According to PBEsol on r²SCAN+rVV10 geometries, a T-phase (P42/nmc) ZrO2 (101) film with 5 layers of metal ions and vacuum on both sides (nitrogen incorporated at both surfaces, 1 × (2 N replacing 3 O) per side in each 45 Å² surface cell, axes of the 3.6 × 3.6 × 5.2 Å cell) (remark: not checked against measurements) has an energy of the crystal that it was cut from relative to the bulk monoclinic (P21/c) phase of 78.7 meV per cation.

At the r²SCAN+rVV10 level, a T-phase (P42/nmc) HfO2 (001) film with 6 layers of metal ions and vacuum on both sides (indexed with a = 3.6 Å, b = 3.6 Å, c = 5.2 Å, O adatoms in a peroxo configuration, 1 per 25 Å² cell on each face) (remark: not checked against measurements) shows an energy of the crystal that it was cut from relative to the bulk monoclinic (P21/c) phase of 127.8 meV per cation.

According to LDA on r²SCAN+rVV10 geometries, a substrate-free Hf0.5Zr0.5O2 film 2 cation layers thick, cut parallel to the (010) plane of the non-polar Pbcn crystal (indices in the a, b, c = 4.9, 5.7, 5.2 Å setting, Hf/Zr alternating plane by plane, adsorbate-free) (remark: not checked against measurements) has an energy of the crystal that it was cut from relative to the bulk monoclinic (P21/c) phase of 194.4 meV per cation.